First-principles data

MgFe₆O₈ (Fm3̄m) / PBE+U / volume 13.9 Å³ per atom